Calculated properties

| formula | space group | case | theory | remark | result |
|---|---|---|---|---|---|
| strontium zirconium titanium oxide Sr2ZrTiO6 | P4mm, no. 99 | - | DFT-PBEsol | - | cell parameter a 4.003 Å; cell length c 8.158 Å; mass density 5.213 g/cm^3; average nearest-neighbor distance 2.100 Å |
| neodymium iridium boride NdIr3B2 | P6/mmm, no. 191 | uniaxial strain ε = -1.2% along [11-20] | DFT-PBEsol | doubtful: the cell may not be fully relaxed | cell length c 2.924 Å; mass density 15.54 g/cm^3; average nearest-neighbor distance 2.303 Å; shortest center-to-vertex distance in the B coordination polyhedron 2.177 Å; distance from boron to the furthest atom in its first coordination sphere 2.183 Å; average transverse strain 0.347 % |